Calculated properties

With r2SCAN+U+rVV10, we obtain for orthorhombic NiO2 (nickel(IV) oxide) (Pnma) a hole effective mass in the lightest direction of 1.80 m₀, an effective hole mass mh* along the direction of largest mass of 6.02 m₀, an absolute VBM offset between spin channels of 0.00 eV and an energy separation to the next band at the valence band maximum of 0.34 eV.

With r2SCAN+rVV10, we obtain for orthorhombic InZnOF3 (Amm2) a hole effective mass in the lightest direction of 3.24 m₀, an effective hole mass mh* along the direction of largest mass of 11.42 m₀, an absolute VBM offset between spin channels of 0.00 eV and an energy separation to the next band at the valence band maximum of 0.68 eV.

With DFT-r2SCAN, we obtain for Li2O (Fm-3m) a hole effective mass in the lightest direction of 2.19 m₀, an effective hole mass mh* along the direction of largest mass of 2.19 m₀, an absolute VBM offset between spin channels of 0.00 eV and an energy separation to the next band at the valence band maximum of 0.00 eV.